scalar-relativistic r²SCAN run on free pair of neutral hydrogen and rhodium atoms, lowest electronic state found finished: energy of the second-lowest electron configuration found relative to the lowest at r = 0.25 Å = 0.16 eV, energy of the second-lowest electron configuration found relative to the lowest at r = 0.3 Å = 0.09 eV, energy of the second-lowest electron configuration found relative to the lowest at r = 0.35 Å = 0.35 eV, energy of the second-lowest electron configuration found relative to the lowest at r = 0.4 Å = 0.56 eV, energy of the second-lowest electron configuration found relative to the lowest at r = 0.45 Å = 0.71 eV, energy of the second-lowest electron configuration found relative to the lowest at r = 0.5 Å = 0.81 eV
scalar-relativistic r²SCAN run on free pair of neutral cobalt and rhodium atoms, lowest electronic state found finished: energy of the second-lowest electron configuration found relative to the lowest at r = 0.35 Å = 0.30 eV, energy of the second-lowest electron configuration found relative to the lowest at r = 0.4 Å = 0.56 eV, energy of the second-lowest electron configuration found relative to the lowest at r = 0.45 Å = 0.57 eV, energy of the second-lowest electron configuration found relative to the lowest at r = 0.5 Å = 0.49 eV, energy of the second-lowest electron configuration found relative to the lowest at r = 0.6 Å = 0.81 eV, energy of the second-lowest electron configuration found relative to the lowest at r = 0.7 Å = 0.82 eV